DFT results

| Formula | Symmetry | Case | Functional | Result |
|---|---|---|---|---|
| Ni4B3 | #15 | +3% biaxial strain in the (100) plane | DFT-r2SCAN | density of states N(E) averaged over approximately EF ± 0.4 eV 0.419 states/eV per atom |
| ordered Hg0.25Zn0.75Ba0.5Ca0.5O2 | #123 | +1.6% uniaxial strain along [100] | DFT-PBEsol | density of states N(E) averaged over approximately EF ± 0.4 eV 0.130 states/eV per atom; strain energy 1.004 meV/atom; applied uniaxial stress (σ > 0 for tension) 1.453 GPa |